According to GFN1-xTB (tight binding), zinc blende indium arsenide has a longitudinal speed of sound in a polycrystal of 3.542 km/s, a transverse speed of sound in a polycrystal of 1.548 km/s and an elastic Debye temperature of 171.0 K. Experiment gives it a longitudinal speed of sound of 4.28 km/s, a transverse speed of sound of 2.35 km/s and a Debye temperature of 248 K (cubic, 300 K).
At the rev-vdW-DF2 level, Nb substituting for W (3-fold site) in W2Ti2C3Si (P-3m1) (8.33% Nb) shows a density of states within about 0.4 eV of the Fermi level of 0.413 states/eV per atom.
According to HSEsol, MnNa₆Te₄ (P6₃mc, hexagonal) has a calculated widest gap near the Fermi level of 2.207 eV, a calculated gap between filled and empty levels of 2.207 eV and a largest spin moment on one atom of 4.381 μB.
At the PBE level, an isolated sheet of Ge₄H (with Br for the outermost H) shows an ionization potential of 5.36 eV.